First-principles data

## t-zirconium dioxide, interstitial Co
r2SCAN results
remark: a lower state may be missing
Co local moment for q = 0 (PAW sphere): 1.30 μ_B

## 3C-SiC [F-43m], interstitial Co
r2SCAN results
remark: a lower state may be missing
Co local moment for q = +1 (PAW sphere): 1.34 μ_B
Co local moment for q = 0 (PAW sphere): 0.74 μ_B